| formula | system | theory | remark | result |
|---|---|---|---|---|
| freestanding (010)-oriented HfO2 thin film 6 cation layers thick, cut from the ferroelectric orthorhombic Pca2_1 phase | polar axis along c, 1 HF adsorbed on each surface per 26 Å² cell | one-shot HSE06 on r2SCAN+rVV10 orbitals and geometries | not checked against measurements; sensitive to the arrangement of H; the k-mesh can miss a band edge | VBM depth below the mean vacuum level of the two faces 8.93 eV; electron affinity χ (two-surface average) 2.81 eV; theoretical band gap Eg (counting any surface states) 6.12 eV |
| slab model of the monoclinic ZrO2 (010) surface (P21/c, free-standing, 6 cation layers) | O → 2 F substitution, 2 per 27 Å² on each side | r2SCAN+rVV10 | the same calculation in HSE06 missed its lab check; the k-mesh can miss a band edge | depth of the bulk valence band maximum below the average of the two surface vacuum levels 9.04 eV |
| freestanding (010)-oriented Hf0.5Zr0.5O2 thin film 4 cation layers thick, cut from the ferroelectric orthorhombic Pca2_1 phase | polarization along the c axis, alternating Hf/Zr layers, coverage of 2 H2O per 27 Å² on each surface | HSE06 on r2SCAN+rVV10 geometries | not checked against measurements; sensitive to the arrangement of H; the k-mesh can miss a band edge | VBM depth below the mean vacuum level of the two faces 7.87 eV; electron affinity χ (two-surface average) 2.05 eV; theoretical band gap Eg (counting any surface states) 5.81 eV |